Computed values

## Zn at the Σ5 (210)[001] symmetric tilt grain boundary in bcc Mo, one solute atom per 0.89 nm²
RPBE results
remark: the same calculation in r2SCAN missed its lab check
segregation energy from a substitutional site in bulk Mo (negative if bound) (most stable site): -0.52 eV

## chlorine at the coincidence boundary joining the (110) planes of molybdenum and body-centred cubic tantalum, one solute atom per 0.63 nm², matched at 9:8 surface cells, rotated by 19.5°, Ta strained by 1.1% and 1.1%
r²SCAN results
remark: not checked against measurements; an idealized interface, with no sites tried inside the Ta; an atom of the conductor has entered the other material
segregation energy from a substitutional site in bulk Mo (negative if bound) (most stable site): -1.84 eV

## S-segregated Mo(001)/TiN(001) coincidence interface, substituting for Mo 1.8 Å from the interface plane, one solute atom per 0.79 nm², matched at 8:9 surface cells, rotated by 45°, TiN strained by -0.7% and -0.7%
r²SCAN results
remark: not checked against measurements; an idealized interface, with no sites tried inside the TiN
segregation energy from a substitutional site in bulk Mo (negative if bound): -2.79 eV

## F at the coincidence interface of Mo(110) with N-terminated WC-type TaN(0001), one solute atom per 1.05 nm², matched at 15:14 surface cells, rotated by 0.4°, TaN strained by 1.4% and -0.7%
GGA-PBEsol results
remark: not checked against measurements; an idealized interface, with no sites tried inside the TaN
segregation energy from a substitutional site in bulk Mo (negative if bound) (most stable site): -1.80 eV

## Ru at the Mo(110)/β-Si<sub>3</sub>N<sub>4</sub>(0001) coincidence interface, substituting for Mo 1.2 Å from the interface plane, one solute atom per 1.05 nm², matched at 15:2 surface cells, rotated by 19.5°, Si3N4 strained by 3.6% and 1.5%
r²SCAN results
remark: not checked against measurements; an idealized interface, with no sites tried inside the Si3N4
segregation energy from a substitutional site in bulk Mo (negative if bound): -1.38 eV